| crystal | symmetry | system | theory | direction-averaged in-plane stress σ_ip (positive for tension) [GPa] |
|---|---|---|---|---|
| ordered Ba0.5Sr0.5O | R-3m | -3.6% biaxial strain in the (11-20) plane, other dimensions held | GGA-PBEsol | -8.581 |